DFT results

Q: What does harmonic transition-state theory on RPBE//rev-vdW-DF2 give for CH3CH2CH2CH2* → CH3CH2CH2CH* + H* on the Sc/Si-terminated ScSi(010) surface (lattice constants c < a < b)?
A: The log10 of the forward rate coefficient in s⁻¹ at 200 °C is -6.2, the log10 of the forward rate coefficient in s⁻¹ at 300 °C is -2.9, the log10 of the forward rate coefficient in s⁻¹ at 400 °C is -0.5 and the log10 of the backward rate constant in site⁻¹ s⁻¹ at 300 °C and unit coverages is 5.1.

Task: estimate the r2SCAN on r2SCAN+rVV10 geometries result for an N atom (bonded to 2 C and Sn, and to Si of the surface; one of 2 alike) of intact adsorbed Sn(NMe2)4 on dried amorphous SiO2 substrate with exposed, strained silicon sites and 1.4 × 10¹⁴ free OH groups per cm² (coverage 0.69 per nm²) (remark: one small patch, and a learned potential made the glass; the surface is metastable, as it has a lower form).
Answer: ground-state partial charge on N from Bader analysis -1.41 e, Bader atomic charge q(N) in the core-hole final state, hole charge counted -1.28 e, ΔN_Bader of the adsorbate (core-hole state minus ground state, overestimates charge transfer) 0.19 and highest minus lowest initial-state N 1s core-level shift (CLS) among like atoms 0.12 eV

Task: estimate the HSE06//r2SCAN+rVV10 result for the reaction HCl(g) → HCl(surface, split or whole) on Si(111), each top Si atom capped by one H, after adsorption of 1.7 HCl nm⁻² (1.15 nm² cell) (remark: r2SCAN+rVV10 missed its lab check on metals; a rebuilt layer, which a real surface needn't reach).
Answer: mean reaction energy between zero coverage and this coverage -0.31 eV and mean energy of reaction for raising the coverage from 0.9 per nm² to this value -0.57 eV

Q: What does rev-vdW-DF2 give for CH2 adsorbed on the (0001) surface of ruthenium precovered with 0.6 p-cymene per nm² (1.59 nm² cell, cymene: p-cymene)?
A: The nearest surface Ru distance from adsorbate C is 2.07 Å, the nearest surface Ru distance from adsorbate H is 1.82 Å and the maximum C–H bond distance in the adsorbate is 1.22 Å.

Task: estimate the HSE06 result for Hf on Al's site next to a vacancy of N in wurtzite AlN (P63mc) (charge 0, spin 1, about Cs symmetry, nucleus: N with 4 Al at 1.87 to 1.92 Å, 3.63 Å from the atom with the most spin, mean of 2 alike).
Answer: ¹⁴N HFC principal value Aii (lowest in magnitude) 7.97 MHz, ¹⁴N principal hyperfine coupling constant (middle by magnitude) 8.00 MHz, largest-magnitude principal component of the nitrogen-14 hyperfine interaction 11.7 MHz and core-polarization correction to the ¹⁴N Fermi-contact hyperfine coupling -1.01 MHz

Q: What does HSE06 give for a vacant N site close to the coherent, pseudomorphic Al0.5Ga0.5N/GaN(0001) interface (6.2 Å into the GaN from interface 2, the N face, (000-1), of GaN against Al0.5Ga0.5N, at a site bonded to 4 Ga) (remark: one site in one model; a metastable level; this method missed its lab check)?
A: The Franck-Condon relaxation energy in charge state +1 after the vertical transition from +2 is 0.94 eV.

Task: estimate the HSE06 result for an yttrium-for-hafnium substitution next to a lanthanum-for-hafnium substitution (Y_Hf–La_Hf) in orthorhombic hafnium oxide (No. 29) (in its lowest form at each charge) (remark: the pair may not be bound; its two charges lie on unlike sites or axes; not checked against measurements).
Answer: transition level (0/2−) above Ev 1.11 eV, ∂(ε(0/-2) − E_VBM)/∂P 6 meV/GPa and pressure coefficient of EC − ε(0/-2) 3 meV/GPa

Task: estimate the r2SCAN+rVV10 result for Mn substituting for Al at the coincidence interface of Al-terminated θ-CuAl2(001) with two sheets of graphene (one solute atom per 1.08 nm², matched at 3:20 surface cells, rotated by 15°, graphene strained by 3.5% and -0.4%) (remark: the same calculation in r2SCAN missed its lab check; an idealized interface, with no sites tried inside the graphene).
Answer: Rice-Wang change in work of separation per solute atom, solute on the CuAl2 fracture surface (negative if embrittling) -0.04 eV and ΔW_sep/A, solute on the CuAl2 fracture surface -0.01 J m⁻²

Q: What does rev-vdW-DF2//r2SCAN+rVV10 give for the removal of one surface atom as AsO(g) on initially bare GaAs(110), after adsorbing 13.3 O per nm² (1.35 nm² cell) (remark: not checked against measurements; a rebuilt layer, which a real surface needn't reach; an upper bound)?
A: The ΔE_rem (minimum over sites found, any ligands supplied by the surface) is 4.36 eV.

Q: What does PBEsol give for the band of the antisymmetric deformation of CH3 bonded to Mo and Si (the higher in wavenumber of 2 such; 2 modes per cell) at the reacting site after the step SiHMe3 → SiMe3* + H* on bare Mo(110) (1.1 nm² cell) (remark: not checked against measurements; the product may have lower forms)?
A: The per-cell infrared absorption intensity for light polarized normal to the surface is 0.2 km/mol.

Task: estimate the HSE06-D3(BJ)//r2SCAN+rVV10 result for the etch step (*Ge)Ge(OH)3 + H2O(g) + NH3(g) → *GeH + Ge(OH)4(g) + NH3(g) (H2O breaking the last Ge-Ge back bond, with NH3 as the proton's relay; once the site has reacted with 2 H2O) on H-covered Ge(110) with one adatom bound to each topmost Ge (1.36 nm² cell) (remark: its k-points omit Γ, so the gap may be too wide; may include the relief of strain in an etched pit).
Answer: calculated electronic gap of the thin product slab (surface states included, no gas-phase products present) 2.52 eV, position of the slab's highest occupied electronic level after the step and loss of any gaseous product (vacuum level set to zero) -5.19 eV and E_LUMO of the reacted slab (E_vac = 0, any gas product removed) -2.67 eV

Task: estimate the r2SCAN+rVV10 result for a silver interstitial (Ag_i) in zinc-blende indium antimonide (No. 216).
Answer: Q_Bader(Ag), q = +1 0.06 e

Q: What does BEEF-vdW on rev-vdW-DF2 geometries give for an ordered monolayer of the thiol C11H22S (R-SH → RS* + ½ H2, R = undec-10-enyl) on adsorbate-free Ni(111) surface (3.85 molecules per nm², 1 per cell) (remark: not checked against measurements; uncertain by about 0.2 μB)?
A: The change in spin moment of the ferromagnetic slab upon adsorption is -0.2 μB per molecule.

Q: What does LDA give for an antiparallel bilayer of CdCl2 sliding from AbC AcB to AbC BaC stacking (sites lettered from the bottom, anions in capitals) (remark: not checked against measurements)?
A: The shear DW energy (FK model) is 0.392 eV/nm, the tensile domain wall energy (Frenkel-Kontorova model) is 0.670 eV/nm and the tensile soliton width (Frenkel-Kontorova model) is 4.93 nm.

Task: estimate the PBEsol ΔSCF on r2SCAN+rVV10 geometries result for an O atom (in CH3O; bonded to C, and to 3 Ta of the surface) of reacted MeOH (split into CH3O (on Ta) and H (on Ta)) on bare θ-TaN(0001), ending in Ta (coverage 1.12 per nm²) (remark: not checked against measurements; the surface is metastable, as it has a lower form; other products may be lower).
Answer: core-level O 1s binding-energy shift (relative to O bonded to H and C in gaseous MeOH, after adding the adsorbate-free surface's work function) -1.15 eV

Q: What does ωB97X-D3(BJ) give for the post-reaction complex of the silylation RhCl3 + SiH2Cl2 → Rh(SiHCl2)Cl2 + HCl in the gas phase (singlet)?
A: The Rh–Cl bond length (additional bond between the reactants) is 3.17 Å, the bond order (Mayer) of the additional Rh···Cl bonding interaction between the reactants is 0.12 and the Hirshfeld group charge Q of the atoms originating from the first reactant is -0.13 e.

Q: What does r2SCAN+rVV10//rev-vdW-DF2 give for cyclo[CH2CH2CH2CHCH2CH2CHCH]* → cod* + H* on Rh(100) (cod: 1,5-cyclooctadiene) (remark: not checked against measurements)?
A: The surface reaction energy ΔE, each adsorbate in its own cell is -0.32 eV.

Task: estimate the HSE06 on r2SCAN geometries result for an In atom (bonded to 6 O at 2.07 to 2.32 Å) in amorphous ternary oxide containing indium and gallium in a mole ratio of 1 to 1 (defect-free, quenched sample 5) (remark: such values missed their lab check, which had only other elements; a learned potential made the glass).
Answer: ¹¹⁵In quadrupole coupling C_Q (eQV_zz/h) -295 MHz

Task: estimate the r2SCAN with a full core hole result for the O atom (of those within 4 Å) whose 1s level changes most at an O vacancy (charge +2) in amorphous In-Ga-Zn oxide (In:Ga:Zn = 3:1:2) (remark: such values missed their lab check; a learned potential made the glass; some sites aren't minima in HSE06; some sites include a lasting rearrangement of the glass).
Answer: site-matched ΔEc of the O K edge relative to the pristine host, averaged over 3 sites bonded to 3 In 0.06 eV and O K-edge XAS centroid shift versus the same atom in the defect-free cell, averaged over 3 sites with 1 In, 1 Ga and 1 Zn neighbours -0.34 eV

Task: estimate the r2SCAN result for Zn on W's site in amorphous W4N (mean over sites) (remark: not checked against measurements; a learned potential made the glass).
Answer: substitutional formation energy referenced to bulk Zn and bulk W 0.43 eV

Q: What does PBEsol give for diffusion of the Si vacancy along the coincidence interface of tetragonal MoSi2(110) with N-terminated WC-type TaN(0001) (matched at 4:9 surface cells, rotated by 0.1°, TaN strained by 2.8% and 2.5%) (remark: the same calculation in r2SCAN missed its lab check; an idealized interface)?
A: The point-defect segregation energy from bulk MoSi2 (negative if exothermic) is -1.30 eV.

Q: What does HSE06 give for a phosphorus-for-nitrogen substitution next to a manganese-for-gallium substitution (P_N–Mn_Ga) in wurtzite gallium nitride (charge +2, spin 1, about C3v symmetry, nucleus: P with 1 Mn at 2.16 Å and 3 Ga at 2.27 Å, part of the defect, 2.16 Å from the atom with the most spin) (remark: the isotropic part lacks core polarization)?
A: The ³¹P principal hyperfine coupling constant (smallest in magnitude) is -19.8 MHz, the ³¹P principal hyperfine coupling constant (intermediate in magnitude) is -19.8 MHz and the largest-magnitude principal value of the ³¹P hyperfine tensor is -93.5 MHz.

Task: estimate the r2SCAN+rVV10 result for a SnS-type SiGeSeTe monolayer with Si and Te on top and Ge and Se on the bottom (lowest form kept from a search in a 2×2 cell, on the polar form's lattice, space group Pm) (remark: not checked against measurements; the gap closes away from the polar form, so it's sensitive to the k-mesh; only roughly relaxed, and may have returned to the polar or another known form).
Answer: relative energy (polar phase set to zero) 0.00 meV per 4-atom cell

Q: What does r2SCAN-D4/SMD//B3LYP-D4 with no outer waters give for the addition of C2H2O4 to [TeO(C2O4)(OH)3]⁻ in water to give [TeO(C2HO4)2(OH)3]⁻ (ligand, in any protonation state: oxalate) (remark: not checked against measurements, and ωB97M-V/SMD's mean absolute error on binding constants is 9.3 log units)?
A: The decadic logarithm of Keq at 25 °C is -7.1.

Q: What does RPBE on r2SCAN geometries give for a nickel-for-iridium substitution (Ni_Ir) in orthorhombic iridium monosilicide (No. 62) (remark: not checked against measurements)?
A: The dissolution energy of Ni with elemental bulk Ni and Ir as reference states is 0.07 eV.

Task: estimate the HSE06 on r2SCAN geometries result for an O atom (bonded to 2 In and 2 Zn at 1.92 to 2.20 Å) in a-InGaZnO (In:Ga:Zn = 1:1:4) (defect-free, quenched sample 6) (remark: such values missed their lab check; a learned potential made the glass).
Answer: ¹⁷O NMR quadrupolar coupling parameter C_Q 1.28 MHz

Q: What does r2SCAN+rVV10 give for one molybdenum atom adsorbed on the bare (0001) face of β-phase Si3N4 (remark: this method missed its lab check on barriers; the search for paths was incomplete; a lower route may have been missed; the surface is metastable, as it has a lower form)?
A: The hopping diffusion barrier E_hop along the lowest-barrier direction is 2.583 eV.

Q: What does LAK on r2SCAN geometries give for an O atom (bonded to 2 In, 1 Ga and 1 Zn; 3.99 Å from the defect) at interstitial H (charge -1; as a hydroxyl; nearest metals Zn at 2.2 Å, In at 2.4 Å, In at 2.6 Å, Zn at 2.7 Å and Zn at 2.8 Å) in a-InGaZnO (In:Ga:Zn = 2:1:3) (remark: such values missed their lab check; a learned potential made the glass; it may ionize in a larger cell; metals trap two of the electrons, and in HSE06 such forms are almost never as stable as charge +1)?
A: The ¹⁷O NMR quadrupolar coupling parameter C_Q is 2.35 MHz.

Q: What does LAK on r2SCAN geometries give for an O atom (neighbours In at 2.13 Å (which has 5 O), In at 2.16 Å (5 O), In at 2.20 Å (6 O), In at 2.42 Å (6 O); 3.38 Å from the defect) at an O vacancy holding two H (charge 0; as two H on metals; the missing O was bonded to 2 In and 1 Zn; nearest metals Zn at 2.0 Å, In at 2.2 Å, In at 2.5 Å, Zn at 2.7 Å and In at 3.5 Å) in amorphous ternary oxide containing indium and zinc in a mole ratio of 5 to 1 (remark: such values missed their lab check; a learned potential made the glass; includes a lasting rearrangement of the glass)?
A: The ¹⁷O NMR quadrupolar coupling parameter C_Q is -1.78 MHz and the quadrupole asymmetry parameter η is 0.59.

Q: What does HSE06 give for a rhenium-for-aluminum substitution (Re_Al) in rhombohedral lanthanum aluminate (No. 167)?
A: The shortest Re–O bond length, q = -2 is 2.11 Å and the off-center distance of the Re dopant, charge state -2 is 0.01 Å.

Q: What does RPBE//rev-vdW-DF2 give for the ALD surface step Ru(OH)* + H* → Ru* + H2O* on the Al/Ru-terminated RuAl(110) slab (remark: this method puts whole depositions too far uphill)?
A: The surface reaction energy ΔE, each adsorbate in its own cell is 0.99 eV.

Q: What does r2SCAN give for a Zn atom (bonded to 4 O; 3.51 Å from the defect) at interstitial H (charge +1; as a hydroxyl; nearest metals Zn at 2.3 Å, Zn at 2.4 Å, Zn at 2.5 Å, Zn at 2.5 Å and Zn at 2.8 Å) in amorphous ternary oxide containing indium and zinc in a mole ratio of 1 to 5 (remark: such values missed their lab check; a learned potential made the glass)?
A: The ⁶⁷Zn quadrupole coupling C_Q (eQV_zz/h) is 37.9 MHz and the quadrupole asymmetry parameter η is 0.51.